Q: What does HSE06 on r2SCAN+rVV10 geometries give for hexagonal 2H-WSe₂ (P63/mmc) with Se sites 2.08% occupied by Te (6.7×10²⁰ dopants/cm³) (layered bulk crystal, periodic neutral dopants, pristine r2SCAN+rVV10 cell, no SOC) (remark: not checked against measurements)?
A: The energy of the conduction valley at 0.25 of the way from K to H relative to the band edge in the undoped host is 0.256 eV, the doping-induced change in the energy of the conduction valley at 0.25 of the way along K→H relative to the CBM is 0.030 eV, the undoped-host depth of the valence-band extremum at K below the valence-band edge is 0.190 eV and the doped-minus-undoped depth of the valence valley at K below the valence band edge is -0.009 eV.